First-principles data

formula  symmetry  method  remark  enthalpy of formation [eV atom⁻¹]
Ca2Co3As4  I4/mmm  DFT (PBE)  -  -0.58
Y2ScAlN4  R3m  DFT (PBE)  doubtful: it includes the strain energy of another functional's geometry  -1.73